DFT results

## ScNbSi [Pnma]
PBEsol results
density: 5.17 g/cm³
energy above competing phases: 57 meV/atom
states at Fermi level: 1.14 per eV per atom

## rhombohedral Ge7 Ni18 Si2 [R3m], (10-11) face, different surface termination, without spin polarization
r2SCAN results
surface energy: 1.62 J/m2

## rhombohedral palladium aluminum germanide (Pd3Al4Ge) [R3m]
r2SCAN results
bulk modulus: 131 GPa

## tetragonal Cu2 Li1 S4 Sb1 [I-4], (114) face
r2SCAN+rVV10 results
remark: may be polar
surface energy: 0.62 J/m2